Computed values

CoO$_2$Rb (space group I-42d) by HSE06 → electronic band gap at the HSE06 level 2.81 eV
Na2Fe2MoO5 (space group C2) by HSE06 → electronic band gap at the HSE06 level 1.77 eV